Task: estimate the DFT-r2SCAN result for SrRhAsO6 in P312.
Answer: O quadrupolar coupling magnitude 5.17 MHz and highest-frequency O NQR line 1.38 MHz

Q: What does DFT-r2SCAN give for Mg2PdIn in P63/mmc?
A: The Pd quadrupolar coupling magnitude is 20.7 MHz, the highest-frequency Pd NQR line is 6.20 MHz, the indium electric field gradient (Vzz) is 23.6 ×10²¹ V/m², the electric field gradient asymmetry η at the indium nucleus is 0.00, the In quadrupolar coupling magnitude is 440 MHz and the highest-frequency In NQR line is 73.4 MHz.

Task: estimate the DFT-r2SCAN result for Ta2V3Rh in P6_3/mmc.
Answer: V quadrupolar coupling magnitude 3.53 MHz, highest-frequency V NQR line 0.754 MHz, rhodium electric field gradient (Vzz) -3.18 ×10²¹ V/m² and electric field gradient asymmetry η at the rhodium nucleus 0.00

Task: estimate the DFT-r2SCAN result for Ba2InGe in P2_1/m.
Answer: Ge quadrupolar coupling magnitude 26.9 MHz and highest-frequency Ge NQR line 4.41 MHz

Q: What does DFT-r2SCAN give for SrMg2Ga in P4/nmm?
A: The Ga quadrupolar coupling magnitude is 2.99 MHz and the highest-frequency Ga NQR line is 1.50 MHz.

Q: What does r2SCAN+rVV10 give for NaLa2InSe4 in P2/m?
A: The In quadrupolar coupling magnitude is 16.0 MHz and the highest-frequency In NQR line is 2.62 MHz.

Task: estimate the DFT-r2SCAN result for CaLaCuS3 in Pnma.
Answer: La quadrupolar coupling magnitude 24.3 MHz, highest-frequency La NQR line 4.94 MHz, copper electric field gradient (Vzz) 1.56 ×10²¹ V/m², electric field gradient asymmetry η at the copper nucleus 0.23, Cu quadrupolar coupling magnitude 8.27 MHz and highest-frequency Cu NQR line 4.17 MHz

Q: What does DFT-r2SCAN give for Ti4RuBi2 in I4/mcm?
A: The Ru quadrupolar coupling magnitude is 52.4 MHz, the highest-frequency Ru NQR line is 15.7 MHz, the bismuth electric field gradient (Vzz) is 26.6 ×10²¹ V/m², the electric field gradient asymmetry η at the bismuth nucleus is 0.33, the Bi quadrupolar coupling magnitude is 271 MHz and the highest-frequency Bi NQR line is 44.8 MHz.